DFT results

r2SCAN meta-GGA gives ScAlSi2O7 in C2 a Sc-site bond length averaged over the 6 nearest neighbours of 2.158 Å.
r2SCAN meta-GGA gives Sc₆SbAs₃Se₂ in No. 5 a Sc-site bond length averaged over the 6 nearest neighbours of 2.773 Å.